Formula; Space group; Functional; B_0 [GPa]
orthorhombic TaWPd6; Cmmm; HSE06; 244
orthorhombic ScLu2TaO7; Cmcm; SevenNet-l3i5 (machine-learned potential); 171
monoclinic In6P3Sb2As; C2/m; PBEsol; 70
orthorhombic LuAuOSe; Cmme; PBEsol; 97
CaAuAl; P-62m; PET-MAD-S 1.6 (machine-learned potential); 64
orthorhombic Co4In3Ge; Pmmm; PET-OMat-S (machine-learned potential); 121
rhombohedral Ba2SrV2O8; R-3m; PET-OMat-S+D3(BJ) (machine-learned potential); 77
tetragonal VZn3Cu2; P4/mmm; PET-MAD-S 1.6 (machine-learned potential); 125